Calculated properties

Formula	Space group	Method	Remark	Formation energy [eV per atom]
BeCdHgS3	P3m1	DFT-HSE06	-	-0.6
BaPt2As	I-42d	OFR2	-	-0.8
TiTa<sub>4</sub>Fe<sub>5</sub>	P4/mmm, #123	PET-OMat-S (machine-learned potential)	-	-0.2
MoCu2	I4/mmm	DFT-HSE06	doubtful: it includes the strain energy of another functional's geometry	0.3
MnCo8Pt2Pd	Amm2	DFT-PBEsol	-	0.0
ordered Mg<sub>0.25</sub>Zn<sub>0.25</sub>Hg<sub>0.5</sub>Se<sub>0.25</sub>Te<sub>0.75</sub>	Amm2, #38	DFT-HSE06	-	-0.6
Ba<sub>2</sub>RuZnO<sub>6</sub>	Fm-3m, #225	DFT-HSE06	not the ground state	-1.8
Ti<sub>6</sub>Sc<sub>2</sub>N	P-3m1, #164	PET-OMAD-S (machine-learned potential)	-	-0.4
TiNiAl	P6<sub>3</sub>/mmc, #194	DFT-HSE06	-	-0.5
Al<sub>2</sub>SbAsS<sub>6</sub>Se<sub>2</sub>	P1, #1	DFT-r2SCAN	-	-0.5
ordered Hf<sub>3.5</sub>Zr<sub>0.5</sub>CN	Pmm2, #25	SCAN	doubtful: it includes the strain energy of another functional's geometry	-1.1
CsY<sub>2</sub>H<sub>7</sub>	Cmmm, #65	SevenNet-l3i5 (machine-learned potential)	-	-0.3
HfIr<sub>7</sub>	Fm-3m, #225	PET-OMat-S (machine-learned potential)	-	-0.4
MoRu<sub>3</sub>Si<sub>2</sub>	P4/mmm, #123	optB88-vdW	-	-0.3
In2SnSTe2	P3m1	DFT-r2SCAN	-	-0.4
MgV<sub>2</sub>S<sub>4</sub>	Pnnm, #58	SOGGA	-	-1.2
Lu4SnSiS2	I-4m2	SevenNet-0 (machine-learned potential)	-	-1.3
TiPtCo2	P21/m	DFT-PBEsol	-	-0.5
ordered Mg<sub>0.4</sub>Cd<sub>0.6</sub>S<sub>0.6</sub>Se<sub>0.4</sub>	R3m, #160	DFT-r2SCAN	-	-1.1
ordered Hg<sub>0.4</sub>Zn<sub>0.6</sub>S<sub>0.6</sub>Te<sub>0.4</sub>	R3m, #160	DFT-r2SCAN	-	-0.5
HfVNi<sub>4</sub>	Pmmn, #59	DFT-PBEsol	-	-0.3
Ba<sub>2</sub>IrO<sub>6</sub>	Fm-3m, #225	MS-PBEl	-	-1.5
Ag<sub>2</sub>Sb<sub>2</sub>MnSe<sub>6</sub>	C2/c, #15	DFT-HSE06	doubtful: it includes the strain energy of another functional's geometry	-0.3
Hf2Mo	C2/m	DFT-PBEsol	-	-0.1